DFT results

When Hf5Sc3In (Fmm2) is calculated with rev-vdW-DF2 (remark: doubtful: it includes the strain energy of another functional's geometry), the Sc8In–Hf8In mixing energy (I4/mmm endmembers as reference) is 7.906 meV atom⁻¹.